[r²SCAN] BaAgO₂ (space group Cmmm): θ_D^el = 351.1 K